1. beta-PdBi2: r²SCAN bulk modulus B 52 GPa
2. PdCu8Sn3 [Cmcm, orthorhombic]: r²SCAN V/N 14.3 Å3/atom